ωB97M-V/SMD//B3LYP-D4 with no outer waters gives [WO(H2PO4)2(OH)2(H2O)](aq) (distorted octahedral, singlet, ligand bound by 2 phosphoryl O, protonated at phosphoryl O ×4; ligand, in any protonation state: phosphate) a lowest Wiberg bond order from W to the ligand's phosphoryl O of 0.58, a highest Wiberg bond order from W to the ligand's phosphoryl O of 0.61, a Wiberg bond order from W to oxo of 1.88, a Wiberg bond order from W to hydroxide of 0.93 and a Wiberg bond order from W to water of 0.18.